First-principles data

PET-OMat-S (machine-learned potential) predicts that a (311)-oriented nickel surface (space group Fm3̄m) (14.5 Å slab) has a surface energy per unit area of 2.46 J/m². Measurements on Ni (Fm-3m) find a mean surface energy of 1.94 J/m² (at melting point, in vacuum, zero creep).
MACE-MPA-0 (machine-learned potential) predicts that a (100)-oriented PdNiAlBi surface (space group Pmn2₁) (12.5 Å slab) has a surface energy per unit area of 0.94 J/m².
PBEsol predicts that a (010)-oriented W₃Mo₂ surface (space group Fmmm) (6.7 Å slab) (remark: doubtful: it includes the strain energy of another functional's geometry) has a surface energy per unit area of 3.66 J/m².
PET-OMat-S (machine-learned potential) gives a (100)-oriented monoclinic GaAlO₃ surface (11.9 Å slab) a surface energy per unit area of 0.41 J/m².
LDA predicts that a (112̄0)-oriented Al₂PAs surface (space group R3m) (17.7 Å slab) (remark: doubtful: it includes the strain energy of another functional's geometry) has a surface energy per unit area of 0.98 J/m².
PET-MAD-S 1.6 (machine-learned potential) predicts that a (010)-oriented InGa₂AlP₄ surface (space group Cm) (5.9 Å slab) has a surface energy per unit area of 0.81 J/m².
SevenNet-l3i5 (machine-learned potential) gives a (112̄0)-oriented caesium hexafluorobismuthate surface (space group R3̄) (4.0 Å slab) (remark: doubtful) a surface energy per unit area of 0.07 J/m².
SevenNet-0 (machine-learned potential) gives a (110)-oriented V₂WTi surface (space group Fm3̄m) (4.3 Å slab) a surface energy per unit area of 2.44 J/m².
LDA predicts that a (001)-oriented beta-iron monoboride surface (space group Pnma) (6.0 Å slab) (remark: doubtful: it includes the strain energy of another functional's geometry) has a surface energy per unit area of 3.64 J/m².
PBE gives a (112̄0)-oriented RhCo surface (space group P6̄m2) (3.9 Å slab) (remark: doubtful: it includes the strain energy of another functional's geometry) a surface energy per unit area of 2.55 J/m².
PBEsol predicts that the (110) surface of LiRuIn2 (space group Fm-3m) (6.8 Å film) has a surface energy per unit area of 1.12 J/m².
PET-OMat-S (machine-learned potential) predicts that the (110) surface of PtNiGeSi (space group P4mm) (7.0 Å film) has a surface energy per unit area of 0.69 J/m².